Simulation summary

NaMnO2 (space group No. 59); HSE06 hybrid DFT; formation energy from the elements: -1.90 eV/atom
LiLu2NbO6 (space group No. 146); HSE06 hybrid DFT; calculated minimum direct energy gap: 5.65 eV; mass per unit volume: 7.05 g/cm^3
ordered WI1.5Br1.5 (space group No. 189); r2SCAN+U+rVV10; net spin moment: 0.00 μB per atom
K2CdSiS4 (space group C2); r2SCAN+rVV10; mean atomic volume: 25.6 Å3/atom